Task: estimate the LAK with a full core hole on r2SCAN geometries result for an O atom (neighbours Ga at 2.11 Å (which has 5 O), In at 2.16 Å (5 O), In at 2.18 Å (5 O), In at 2.20 Å (6 O); 3.09 Å from the defect) at an O vacancy (charge +2; the missing O was bonded to 1 Ga and 2 Zn; nearest metals Zn at 2.1 Å, Ga at 2.1 Å, Zn at 2.9 Å, In at 2.9 Å and Ga at 3.1 Å) in amorphous InGaZnO4 quenched at 3 K/ps (broadened by 1 eV, energy scale aligned to the experimental peak of ZnO) (remark: not checked against measurements; a learned potential made the glass; includes a lasting rearrangement of the glass).
Answer: peak cross-section of the O K-edge absorption (1st of 4 peaks) 0.95 Mb, peak cross-section of the O K-edge absorption (2nd of 4 peaks) 0.90 Mb, peak cross-section of the O K-edge absorption (3rd of 4 peaks) 0.41 Mb and peak cross-section of the O K-edge absorption (4th of 4 peaks) 0.35 Mb